Simulation summary

With DFT (r2SCAN), we obtain for B4As3P (space group P63mc, #186) a hole mass (harmonic mean over directions) of 0.297 m_e and an energy of mixing from BP and BAs in the P63mc structure of 5.860 meV/atom.
Calculations on BaSrZn2O4 (space group Amm2, #38) with DFT (PBEsol) (remark: doubtful) yield a hole mass (harmonic mean over directions) of 1.188 m_e.
Calculations on NbCoGe (space group F-43m, #216) with DFT (LDA) yield a hole mass (harmonic mean over directions) of 0.553 m_e.
Calculations on a nanosheet of ZrBrCl (space group P21/m, #11) (2 layers thick) with r²SCAN+D3(BJ) yield a hole mass (harmonic mean over directions) of 0.915 m_e.
Calculations on K2Ir2TeSe3 (space group Cm, #8) with HLE17 yield a hole mass (harmonic mean over directions) of 1.149 m_e.
Calculations on RbNaCdO2 (space group C2/c, #15) with BEEF-vdW yield a hole mass (harmonic mean over directions) of 1.318 m_e.
Calculations on a nanosheet of boron monoselenide (space group R3m, #160) (4 layers thick) with rVV10 yield a hole mass (harmonic mean over directions) of 6.417 m_e.
Calculations on Hf2SnGeO8 (space group I-4m2, #119) with DFT (PBEsol) (remark: doubtful) yield a hole mass (harmonic mean over directions) of 1.614 m_e.